First-principles data

We ran PBEsol+DMFT on O substituting for F in Rb2NbF6 [P-3m1] (1 in 18) and found that its highest long-lived on-site d-electron moment in the paramagnetic (PM) phase is 0.021 Bohr magnetons and its instantaneous d-shell moment (maximum over sites) is 1.233 Bohr magnetons.
When the point defect Sn_{C} in trigonal Si4CGe3 [P3m1, trigonal] (on 1 of 4 sublattice sites) is calculated with r2SCAN, the density of states within about 0.4 eV of the Fermi energy is 0.142 states/eV per atom.
When CaIn2Te2S2 [C2] is calculated with TPSS (remark: doubtful: it includes the strain energy of another functional's geometry), the mixing energy relative to CaIn2Te4 and CaIn2S4 in the I422 structure is 39.51 meV per atom.
When Zr substituting for Nb in Nb2Ni [I4/mcm] (1 in 16) is calculated with AM05 (remark: doubtful: it includes the strain energy of another functional's geometry), the substitution energy E_sub is -0.2 eV.
When half-Heusler HfPtPb [F-43m, cubic] is calculated with HSE06 (remark: doubtful: it includes the strain energy of another functional's geometry), the formation energy per atom is -0.9 eV/atom.
When tetragonal Ta4MoCr(110) surface [P4/mmm, tetragonal] (t_film = 11.2 Å) is calculated with r2SCAN, the E_surf is 2.7 J/m².
We ran PBEsol on the point defect V_{Hg}⁰ (site 1 of 3) in tetragonal CdHg6ZnS8 [P-42m, tetragonal] (periodic cell with 32 atoms) and found that its calculated maximum gap around the Fermi energy is 0.220 eV and its calculated ε(lowest unoccupied) − ε(highest occupied) is 0.000 eV.
When a neutral Fe vacancy (site 2 of 2) in MnFe6Ga [P-6m2] (24-atom cell) is calculated with r2SCAN, the average outward relaxation of the first-neighbor shell around the defect is -0.032 Å and the largest displacement magnitude among host-lattice atoms is 0.486 Å.
We ran r2SCAN+SOC on the point defect Sn_{Al} in Heusler NbRu2Al (on 1 of 8 sublattice sites) and found that its substitution energy E_sub is 1.7 eV.
We ran rev-vdW-DF2 on the point defect V_{Sn}⁰ (site 4 of 7) in rhombohedral SnGe [R3m, rhombohedral] (periodic cell with 42 atoms) and found that its density of states within about 0.4 eV of the Fermi energy is 0.224 states/eV per atom.
We ran rev-vdW-DF2 on tetragonal IrRhCo2(100) surface [I-4m2, tetragonal] (t_film = 7.2 Å) (remark: doubtful: it includes the strain energy of another functional's geometry) and found that its E_surf is 2.9 J/m².
We ran HSE06 on rhombohedral Ca2LuSbO6(11-20) surface [R-3, rhombohedral] (t_film = 11.4 Å) and found that its calculated lowest direct bandgap is 3.987 eV.
We ran PBEsol on the point defect C_{i}⁰ in rhombohedral VTiCN [R3m, rhombohedral] (32-atom host supercell, chemical potentials taken from the elemental phases) and found that its E_form is 3.5 eV.
When the point defect C_{As} in trigonal Al4N2PAs [P3m1, trigonal] (on 1 of 4 sublattice sites) is calculated with OFR2 (remark: doubtful: it includes the strain energy of another functional's geometry), the substitution energy E_sub is -0.6 eV.
When the (110) surface of SnAu [Pm-3m] (9.9 Å film) is calculated with LDA, the electron work function is 4.6 eV.
We ran r2SCAN+rVV10 on the point defect S_{Se} (site 2 of 3) in a sheet of CuNb2Se6 (on 1 of 18 sublattice sites) (remark: doubtful) and found that its electron work function is 5.3 eV.